Computed values

According to r²SCAN, Ti7In3 [C2/m] has a net spin moment of 0.00 μB per atom. According to r2SCAN+rVV10, Tl2AgVS4 [C2/c, No. 15] has an elastic constant C46 of -3.2 GPa. According to r²SCAN, Sr2MgAu7 [P-4m2, No. 115] has an optical absorption per unit volume of a small spherical particle in water between 400 and 700 nm of 31 μm²/μm³ and an optical absorption per unit volume of a small spherical particle in water between 700 and 1350 nm of 6.5 μm²/μm³. According to r2SCAN + SOC, Rb4InI5 [I4, No. 79] has a valence-band spin splitting of 0.00 meV and a conduction band spin-splitting energy of 2 meV.